With r2SCAN+rVV10, we obtain for Bi4Au3PdSr2 [P-4m2] an average Bader volume of Sr of 21.5 Å³, an average Bader volume of Pd of 23.7 Å³, an average Bader volume of Au of 28.9 Å³ and an average Bader volume of Bi of 29.3 Å³. With r2SCAN+U, we obtain for RbLiPuBr5 [C2/c] an average Bader volume of Rb of 30.7 Å³, an average Bader volume of Li of 4.0 Å³, an average Bader volume of Pu of 21.6 Å³ and an average Bader volume of Br of 45.0 Å³. Calculations on SrRhAuGa2 [P4/nmm] with r2SCAN meta-GGA yield an average Bader volume of Sr of 18.3 Å³, an average Bader volume of Rh of 21.6 Å³, an average Bader volume of Au of 28.3 Å³ and an average Bader volume of Ga of 16.4 Å³. Calculations on calcium monocarbide (CaC) [C2/m] with r2SCAN+rVV10 yield an average Bader volume of Ca of 20.0 Å³ and an average Bader volume of C of 18.6 Å³.